amorphous InGaZnO4, Zn atom (neighbours O at 1.88, 1.91, 1.98 and 2.06 Å; nearest metal In at 2.92 Å; 2.21 Å from the defect) at interstitial H (charge +1; as a hydroxyl; nearest metals Zn at 2.2 Å, In at 2.5 Å, In at 2.6 Å, Ga at 2.6 Å and In at 2.7 Å) by r²SCAN (remark: not checked against measurements; a learned potential made the glass; without the cell's charged background, about 0.2 eV higher per unit of positive charge; with the core hole its sign may differ) => initial-state zinc 1s core-electron binding energy minus its mean value in the film without defects 0.65 eV, initial-state Zn 1s core-level shift (CLS) from the same atom's binding energy in the pristine structure 0.59 eV
α-cristobalite SiO2(101) surface with 4.9 single silanol groups per nm², band of the Si-O stretch of OH bonded to Si (mixed with the motion of the slab's own bonds; the higher in wavenumber of 2 such; one mode per cell) at the reacting site after the step O-H* + SiMe2(NMe2)2 → O-SiMe(NMe2)2* + CH4, cell area 1.6 nm² by r²SCAN+rVV10 (remark: the product may have lower forms) => mean bond length ⟨r⟩ of the stretching bonds 1.619 Å, axial component of the bond's Cartesian interatomic force constant 26.5 eV/Å², relative contribution of the named vibration to the band 59 %